Calculated properties

At the r2SCAN meta-GGA level, H4MgRb2 in Pnma, #62 shows an average Bader volume per Rb atom of 30.0 Å³, an average Bader volume per Mg atom of 7.1 Å³ and an average Bader volume per H atom of 19.0 Å³.

According to r2SCAN meta-GGA, As3La2Pt4Sb in P-4m2, #115 has a calculated Eg^SOC of 0.00 eV.

At the r2SCAN meta-GGA level, KIrPtGe2 in I-4m2 shows a real part ε1 of the complex permittivity for 633 nm light of 8.1 and an Im(ε) at 633 nm of 15.

At the r2SCAN meta-GGA level, Cu2ZnF6 in Pnnm shows a second-order elastic constant C11 of 58.0 GPa, a second-order elastic constant C12 of 35.7 GPa, a second-order elastic constant C13 of 54.2 GPa, a second-order elastic constant C22 of 93.1 GPa, a second-order elastic constant C23 of 47.5 GPa and a second-order elastic constant C33 of 174 GPa.

According to r2SCAN+rVV10, Ca2IrZn in R3m, #160 has an average Bader volume per Ca atom of 23.0 Å³, an average Bader volume per Ir atom of 43.4 Å³ and an average Bader volume per Zn atom of 20.6 Å³.

According to r2SCAN shifted to the HSE06 gap with spin–orbit coupling, AuBiSe2 in R-3m, #166 has a long-wavelength refractive index of 3.38, an optical dielectric constant of 11.4, a 589 nm refractive index of 4.15, a zero-frequency electronic birefringence Δn(0) of 0.198, a refractive-index anisotropy at 589 nm of 0.273 and an energy at which direct absorption first reaches 1 per micrometre of 1.33 eV.

According to r2SCAN meta-GGA, P2Rh5Y2 in P4/mmm, #123 has a L* value of 81, a CIE a* of 1, a b* of 3 and a C* value in CIELAB color space of 3.

According to r2SCAN meta-GGA, Fe6Sn6Y in P6/mmm, #191 has an interband ε2 at 3 eV of 20 and an interband ε2 at 5 eV of 9.4.